Simulation summary

Compound & Symmetry & Theory & Remark & Hole effective mass m$_{h}$* harmonically averaged over directions [m₀] \\
\hline
MnAg$_{2}$F$_{6}$ & C2/m, #12 & MGGAC & doubtful & 4.617 \\